[PET-MAD-S 1.6 (machine-learned potential)] PbSnPBi [R3m] (remark: doubtful: it relaxed to a cell whose proportions differ from the given one's by over 8%): wavenumber of the lowest-lying optical phonon at the Brillouin zone centre (negative if imaginary) = 32.10 1/cm
[MACE-MPA-0 (machine-learned potential)] Bi2LaCaO6 [Fm-3m]: wavenumber of the lowest-lying optical phonon at the Brillouin zone centre (negative if imaginary) = -292.1 1/cm